r2SCAN ΔSCF on HSE06 geometries run on layer of (100)-oriented o-Hf0.5Zr0.5O2 with an amorphous Al2O3 underlayer, O atom (bonded to 2 Zr at 2.04 to 2.18 Å and 1 Hf at 2.12 Å; 5.8 Å into the orthorhombic Hf0.5Zr0.5O2 from the interface) in a stack (remark: atoms' shifts narrowly missed their lab check; one small model of the interface; the alloy is an ordered stand-in) finished: ΔEB(O 1s) relative to the average in the orthorhombic Hf0.5Zr0.5O2 interior = -0.13 eV
r2SCAN + Boltzmann transport with a constant mean free path run on CuAu-type BiNa, r2SCAN-relaxed structure (remark: not checked against measurements; without dispersion, so weakly bound layers or chains may lie too far apart; the lattice has imaginary phonons at 295 K in one or more functionals) finished: orbital MR (B ⊥ I, Bλ = 100 T nm, three-axis average) = 1.5 %, orbital MR (B ⊥ I, Bλ = 1000 T nm, three-axis average) = 29 %, longitudinal orbital MR (three-axis average, field × mean free path = 100 T nm) = 0.38 %, longitudinal orbital MR (three-axis average, field × mean free path = 1000 T nm) = 6.0 %
HSE06-D3(BJ)//r2SCAN+rVV10 run on solid AlF3 (R-3c), etch reaction AlF3(s) + HCl(g) → AlF2Cl(g) + HF(g) (remark: only r2SCAN+rVV10 has a lab check's verdict) finished: overall ΔE per removed atom = 3.29 eV
optB88-vdW//rev-vdW-DF2 run on reaction Al(CH3CH(CH2)CH3)3* → Al(CH3CH(CH2)CH3)2* + CH3CH(CH2)CH3* on Al/Ni-terminated NiAl(110) precovered with 21.9 Ni per nm², lateral cell area: 1.64 nm² (remark: the same calculation in rev-vdW-DF2 missed its lab check on clean surfaces' barriers; the program warned about an electronic state; no saddle, as the path falls straight to the products; a reactant or product has no intact minimum) finished: apparent activation energy along the proposed path, relative to the reactant in the gas phase = -2.89 eV
transition-state theory on rev-vdW-DF2//r2SCAN+rVV10 run on H-passivated Si(100)-2×1 with each dimer atom bonded to one H, reaction aniline → NHPh* + H* (by N-H scission, opening one of the surface's Si-Si bonds), 1.18 nm² slab cell, gas phase at 10 Pa (remark: this method missed its lab check on sticking probabilities; the saddle covers only part of the step) finished: activation energy of the reaction from the adsorbed state, from the local Arrhenius slope at 250 °C = 1.02 eV, log10(k/s⁻¹) from the adsorbed state at 250 °C = 1.4, base-10 logarithm of the reverse rate coefficient in s⁻¹ at 250 °C = 0.0, lg(rf / s⁻¹) per site, reverse reaction excluded, T = 250 °C = -7.8
LAK on r2SCAN geometries run on amorphous InGaZnO4 (cooled at 3 K/ps), O atom (bonded to 1 In, 1 Ga and 2 Zn at 1.86 to 2.24 Å), defect-free, quenched sample 8 (remark: such values missed their lab check; a learned potential made the glass) finished: electric quadrupole coupling constant C_Q of the O-17 nucleus = 2.62 MHz
LAK on r2SCAN geometries run on a-In–Ga–Zn–O with cation ratio In:Ga:Zn = 1:3:2, O atom (of a hydroxyl; neighbours Ga at 1.90 Å (which has 4 O), Ga at 1.96 Å (4 O); H at 0.995 Å; 0.99 Å from the defect) at an O vacancy holding two H (charge +2; as one H on metal and a hydroxyl; the missing O was bonded to 2 In and 1 Ga; nearest metals Ga at 1.9 Å, In at 2.1 Å, In at 2.2 Å, Ga at 3.2 Å and Ga at 3.2 Å) (remark: such values missed their lab check; a learned potential made the glass) finished: electric quadrupole coupling constant C_Q of the O-17 nucleus = 6.16 MHz, η (EFG) = 0.47
HSE06//r2SCAN+rVV10 run on hydroxylated monoclinic HfO2(001), with 7.6 bridging OH per nm² (remark: a thin slab's edges, which may be those of its other face) finished: E_VBM vs. vacuum level = -7.83 eV, conduction-band minimum (CBM) referenced to vacuum = -1.85 eV
r2SCAN ΔSCF on r2SCAN+rVV10 geometries run on bare RuAl(110), Cl atom (bonded to Al and 2 Ru of the surface) of reacted SiHCl3 (split into Cl2Si (on Ru), H (on Ru) and Cl (on Al and Ru)), coverage 1.00 per nm² (remark: not checked against measurements; other products may be lower) finished: Cl 2p3/2 XPS chemical shift referenced to Cl bonded to Si in the free SiHCl3 molecule after addition of the adsorbate-free surface's work function = -3.02 eV, initial-state part of BE(Cl 2p3/2) + Φ(adsorbate-free surface) − BE(2p3/2 of Si-bonded Cl in SiHCl3 gas) = 0.38 eV, electronic relaxation part of the work-function-corrected chlorine 2p3/2 XPS shift vs. Cl attached to Si in SiHCl3 vapour (Φ of the adsorbate-free surface added) = -3.40 eV
rev-vdW-DF2//r2SCAN+rVV10 run on SiH4 on a free-standing MoS2 monolayer, undissociated, 0.72 molecules/nm² (remark: not checked against measurements) finished: Ead (negative values indicate attraction to the surface) = -0.19 eV
r2SCAN+rVV10 run on wurtzite AlN(0001) film sandwiched between Hf-terminated HfN(111) electrodes under short-circuit conditions, 8 cation planes thick, rock-salt HfN strained to fit the film, abrupt single-domain model, at the interface that the polarization points away from (remark: not checked against measurements) finished: areal density of N(film)–Hf(electrode) contacts = 36.0 per nm², shortest N(film)–Hf(electrode) distance = 2.47 Å, average N–Hf contact length (N in the film, Hf in the electrode) = 2.47 Å, areal density of Al(film)–Hf(electrode) contacts = 36.0 per nm², shortest Al(film)–Hf(electrode) distance = 2.95 Å, average Al–Hf contact length (Al in the film, Hf in the electrode) = 2.95 Å
LDA run on polar orthorhombic (Pca21) ZrO2 with Y on 12.5% of the cation sites and Mo on 6.25% of the cation sites, stress-free, one quasi-random Zr26Y4Mo2O64 cell (remark: not checked against measurements; uncertain, as one strain is very soft) finished: BH = 198 GPa, G_VRH = 96 GPa
r2SCAN+rVV10//rev-vdW-DF2 run on SiH adsorbed on Ni(111), lateral cell area: 0.85 nm² (remark: not checked against measurements; at best metastable in rev-vdW-DF2) finished: average formation energy per adsorbed species at 15.3 per square nanometre, relative to SiH4 and H2 in the gas phase = -0.75 eV
r2SCAN-D4//ωB97X-D3(BJ) run on gas-phase dissociative electron attachment e⁻ + PtMe → Pt + CH3⁻ (remark: not checked against measurements; a ground state's spin is unsure) finished: 0 K thermochemical threshold energy = 3.10 eV
ωB97X-D3(BJ) run on the gas-phase reaction Hf(CH3O)3Cp + cyclo[CH2SiH2CH2SiH2] → Hf(CH2SiH2CH2SiH2OCH3)(CH3O)2Cp, second reactant: a molecular model of a carbosilane ring of two Si; surface modeled: a low-k organosilicate finished: molar activation entropy from infinitely separated reactants along the singlet reaction path at 1 bar and 298 K = -229.8 J/(mol K), zero-point vibrational energy contribution to the enthalpy of activation from separated reactants along the singlet path = 11.1 kJ mol⁻¹
r2SCAN+rVV10 run on polar orthorhombic (Pca21) ZrO2 with Sr on 6.25% of the cation sites and compensating vacancies on 3.12% of the O sites, (111) film at 0% biaxial strain, one quasi-random Zr30Sr2O62 cell finished: effective coordination number of strontium = 6.2, mean bond distance of Sr to its bonded neighbours = 2.456 Å, effective coordination number of zirconium = 6.5, mean bond distance of Zr to its bonded neighbours = 2.139 Å, effective coordination number of oxygen = 3.3, mean bond distance of O to its bonded neighbours = 2.142 Å
scalar-relativistic LDA run on isolated system of one neutral copper atom and one neutral strontium atom, lowest-energy state found, with respect to the isolated atoms (remark: not checked against measurements) finished: two-body interaction energy at 0.6 Å separation = 989.0 eV, two-body interaction energy at 0.7 Å separation = 547.2 eV, two-body interaction energy at 0.8 Å separation = 308.5 eV, two-body interaction energy at 0.9 Å separation = 182.4 eV, two-body interaction energy at 1 Å separation = 112.0 eV, two-body interaction energy at 1.1 Å separation = 70.35 eV
scalar-relativistic r2SCAN run on isolated system of one neutral yttrium atom and one neutral niobium atom, putative electronic ground state (remark: the basis may hold a barely bound electron too tightly) finished: highest occupied molecular orbital (HOMO) energy at r = 0.35 Å = -0.53 eV
r²SCAN run on regular network Zr-O bond near the interface of a-SiO2 with an a-ZrO2 overlayer, 2.1 Å into the amorphous ZrO2 from interface 1, total charge 0, reaction: Zr-O + H2O → Zr-OH + H-O (remark: one path at one site in one model; the bonds that change differ from those named; an end point may not be fully relaxed; may include a change elsewhere in the stack; not checked against measurements) finished: initial-state energy, EIS, with the lone neutral site and H2O in the gas phase as the energy zero = -0.59 eV
transition-state theory on rev-vdW-DF2//r2SCAN+rVV10 run on clean Ru(0001), reaction RuCpEt(CO)2 → C9H9O2Ru* + H* (by C-H scission; RuCpEt(CO)2 = dicarbonyl(cyclopentadienyl)(ethyl)ruthenium) at a full inhibitor layer of acetylacetone (enol) (bound by Hacac → C5H7O2* + ½ H2; 2.5 per nm²), less one molecule per cell,, 1.57 nm² slab cell, gas phase at 10 Pa (remark: not checked against measurements; with estimated vibrations) finished: activation energy of the reaction from the adsorbed state, from the local Arrhenius slope at 250 °C = 0.21 eV, log10(k/s⁻¹) from the adsorbed state at 250 °C = 9.0, base-10 logarithm of the reverse rate coefficient in s⁻¹ at 250 °C = 8.0, decadic logarithm of the reaction probability per incident molecule at 250 °C = -2.8
r2SCAN+rVV10 run on AlN, layered hexagonal, buckling suppressed by constraint, cation-site dopants Mg (16.7%) and Ta (8.33%), in-plane cell vectors of the wurtzite phase's (0001) plane scaled by +2% biaxial strain, one special quasi-random Al36Mg8Ta4N48 cell (remark: not checked against measurements) finished: a = 3.243 Å, unit-cell parameter c = 4.335 Å
HSE06 ΔSCF on r2SCAN geometries run on cubic indium oxide, defect pair of a tin-for-indium substitution and an oxygen self-interstitial (Sn_In–O_i), charge +1, on the In site with 6 O at 2.13 to 2.23 Å, atom: In with 7 O at 2.15 to 2.23 Å, 2.2 Å from the defect (remark: such values missed their lab check, which had only other elements) finished: ΔEB(In 3d) relative to the same site in the perfect lattice = 0.31 eV, In 3d core-level shift with respect to the site-averaged pristine bulk value = 0.33 eV
ωB97M-V//ωB97X-D3(BJ) run on gas-phase ligand-exchange reaction NbCl5 + Zn(C2H5)2 → Nb(C2H5)Cl4 + Zn(C2H5)Cl (remark: not checked against measurements) finished: enthalpy change from reactants to products at 298 K = -65.1 kJ mol⁻¹, ΔrG(100 °C, 1 bar) = -66.6 kJ mol⁻¹, ΔrG(200 °C, 1 bar) = -67.3 kJ mol⁻¹, ΔrG(300 °C, 1 bar) = -68.0 kJ mol⁻¹, ΔrG(400 °C, 1 bar) = -68.7 kJ mol⁻¹
transition-state theory on optB88-vdW//r2SCAN+rVV10 run on clean Mo(110), MoOCl4 adsorbed on a full inhibitor layer of butanethiol (bound by BuSH → C4H9S* + ½ H2; 5.9 per nm²), less one molecule per cell,, slab cell with a surface area of 1.54 nm² (remark: not checked against measurements; its electronic state is in doubt; the inhibitors move aside, over an unknown barrier; with estimated vibrations) finished: Arrhenius activation energy for molecular desorption (400 °C) = 4.26 eV, log10 of the molecular desorption rate constant in s⁻¹ at 250 °C = -23.5, log10 of the molecular desorption rate constant in s⁻¹ at 400 °C = -14.3, log10 of the molecular desorption rate constant in s⁻¹ at 550 °C = -8.5
HSE run on an O vacancy near the interface of amorphous SiO2 on amorphous InGaZnO4 (model 2), 2.1 Å into the amorphous InGaZnO4 from interface 2, at a site bonded to 1 Ga + 2 In + 1 Zn (remark: one site in one model; shallow levels aren't counted; a lower structure may be missing) finished: q for E_VBM ≤ EF ≤ E_CBM in a-InGaZnO4 = 2 e
DD-r2SCAN run on cuprite (cuprous oxide), nitrogen-for-oxygen substitution (NO), ground-state configuration in each charge state (remark: the supercell may bias an open shell's anisotropy; not checked against measurements) finished: lowest eigenvalue of the elastic dipole tensor in charge state +1, with the Fermi level at the VBM (positive for lattice expansion) = -2.0 eV, intermediate principal value of the elastic dipole tensor (positive = expansive) for charge state +1, Fermi level at the VBM = -1.8 eV, highest elastic dipole principal value for the defect with charge +1, Fermi level at the top of the valence band (expansion positive) = 0.4 eV
PBEsol on r2SCAN+rVV10 geometries run on Al in place of Zr paired with a vacancy of O at the 180° domain wall on (100) in polar orthorhombic (Pca21) ZrO2, with the tetragonal pattern reversed and the polar layers in register, charge +1, defect at (0, 0, 0) and (0.25, -0.25, 0.25) of the non-polar parent's cell, 3-fold O site, one defect per 51 Å² of wall (remark: not checked against measurements; the defect changes its form as the wall passes; a layer can be half reversed, so the wall's places are only nominal; uncorrected for its images' field, which can attract the wall) finished: defect binding energy at the domain wall, where positive values favor binding = 0.952 eV
r2SCAN+rVV10//rev-vdW-DF2 run on adlayer of Cp on Ru/Si-terminated CsCl-type RuSi(110), lateral cell area: 0.97 nm² (remark: not checked against measurements) finished: average formation energy per adsorbed species at 1.0 per square nanometre, relative to CH4 and H2 in the gas phase = 5.81 eV, average formation energy per adsorbed species at 2.1 per square nanometre, relative to CH4 and H2 in the gas phase = 5.74 eV, average formation energy per adsorbed species at 3.1 per square nanometre, relative to CH4 and H2 in the gas phase = 6.04 eV, average formation energy per adsorbed species at 4.1 per square nanometre, relative to CH4 and H2 in the gas phase = 6.20 eV
vdW-DF2 run on clean TiN(100) with adsorbed SiF2, undissociated, 0.86 molecules/nm² finished: shortest Si-N bond length between adsorbate and surface = 1.85 Å
ωB97M-V/C-PCM//B3LYP-D4 with no outer waters run on [Ru(H2O)6]^3+ + CH4N2O <=> [Ru(CH4N2O)(H2O)5]^3+ + H2O (aqueous), ligand, in any protonation state: urea (remark: the same calculation in ωB97M-V/SMD missed its lab check) finished: binding constant expressed as log10 K at 25 °C = 7.9
HSE06-D3(BJ) on r2SCAN+rVV10 geometries run on bilayer of GaSe-type In2SSe (S-In-In-Se from the bottom) on InSe in AbbA CaaC stacking, stacking notation starts at the bottom, capitals mark anions, common in-plane lattice imposed on the layers (remark: not checked against measurements) finished: electrostatic potential difference (vacuum above minus vacuum below) = 121.4 mV
ωB97X-D3(BJ) run on gas-phase ligand exchange TiCpCl3 + BH3 → TiHCpCl2 + BH2Cl finished: length of the newly formed Ti–H bond in the first product = 1.65 Å, MBO of the newly formed Ti–H bond in product 1 = 0.93, Hirshfeld atomic charge of titanium in product 1 = 0.33 e